| compound | method | remark | valence offset (film less substrate) [eV] | conduction offset (film less substrate) [eV] |
|---|---|---|---|---|
| P63mc CdS(11-20)/I4/mmm SrO2(001) | r2SCAN+rVV10 with HSE06 band edges | - | -0.00451 | -2.52 |
| P-4m2 HgCdTe2(100) [zincblende (110)] on F-43m BAs(110), fit 2 | r2SCAN+rVV10 with HSE06 band edges | - | -0.470 | -1.79 |
| Pnma NaMgF3(001) on I-42d CuInS2(110) | r2SCAN+rVV10 with HSE06 band edges | - | -5.22 | 3.20 |
| Pnma SrHfO3(010)/F-43m GaAs(100), fit 2 | r2SCAN+rVV10 with HSE06 band edges | - | -2.72 | 1.72 |
| R-3 CaSnO3(10-14)/I-42d CdSiAs2(110) | r2SCAN+rVV10 with HSE06 band edges | - | -3.09 | 0.257 |
| Fdd2 Au2O3(010)/P3221 SiO2(10-10) | r2SCAN+rVV10 with HSE06 band edges | - | 0.980 | -4.38 |
| F-43m CdS(110)/F-43m InAs(110) | r2SCAN+rVV10 with HSE06 band edges | - | -1.31 | 0.505 |
| F-43m AlP(110)/Pnma YScO3(100) | r2SCAN+rVV10 with HSE06 band edges | - | 2.34 | -1.70 |
| P63/mmc MoTe2(0001)/R-3m RbPrSe2(10-14) | r2SCAN+rVV10 with HSE06 band edges | 4f levels left out | 0.0429 | -1.26 |
| R-3m RbYS2(0001)/F-43m GaAs(111)A, fit 2 | r2SCAN+rVV10 with HSE06 band edges | - | 0.816 | 2.73 |
| P63/m Ca5P3O12F(0001) on R3m MoS2(0001) | r2SCAN+rVV10 with HSE06 band edges | - | -1.53 | 4.60 |
| I4/mmm OsAl2(001)/I4/mmm Ba2HfS4(001) | r2SCAN+rVV10 with HSE06 band edges | - | 1.33 | 0.743 |
| I-42m Zr3GeO8(001)/Pca21 HfO2(100) | r2SCAN+rVV10 with HSE06 band edges | - | -0.215 | -0.540 |
| Pnma LaLuO3(100)/Pnma LaYO3(100) | r2SCAN+rVV10 with HSE06 band edges | - | -0.0379 | 0.162 |
| Fm-3m SnTe(100)/P-3m1 CaMg2N2(0001) | r2SCAN+rVV10 with HSE06 band edges | - | 1.23 | -1.83 |
| R-3m CaCN2(01-12) on P42/mnm MgF2(110) | r2SCAN+rVV10 with HSE06 band edges | - | 5.17 | 0.391 |